Simulation summary

compound  symmetry  case  experiment  method  remark  result
Mo  -  (110)-oriented surface, d_slab = 17.9 Å  Mo (bcc, Im-3m): mean surface energy 2.2 J/m²  r2SCAN  doubtful: it includes the strain energy of another functional's geometry  surface energy 3.06 J/m²
ordered In0.4Ga0.4Al0.2As  No. 44  -  -  PBE  -  calculated minimum direct band gap 0.247 eV